According to PBE0, Bi12SiO20 (space group I23) has a calculated minimum direct energy gap of 4.68 eV.

At the HISS level, pyrite-type PtSb2 (space group Pa-3) (on the r2SCAN structure) shows a calculated minimum direct energy gap of 0.43 eV. Experiment gives it a smallest direct gap of 0.4 eV.